Simulation summary

When an antimony adatom on ruthenium (10-10) is calculated with transition-state theory on RPBE with PBEsol's prefactor (remark: the same calculation in r2SCAN+rVV10 missed its lab check on barriers; the program warned about an electronic state; the slab's magnetism may be an artefact), the Γ_hop per path in the second easiest direction at 25 °C is 1.3e-05 s⁻¹, the Γ_hop per path in the second easiest direction at 100 °C is 0.036 s⁻¹, the Γ_hop per path in the second easiest direction at 250 °C is 320 s⁻¹ and the Γ_hop per path in the second easiest direction at 400 °C is 48000 s⁻¹.